With r2SCAN+rVV10, we obtain for Ba3CoC4 (C2/m) a formation energy of -0.12 eV/atom.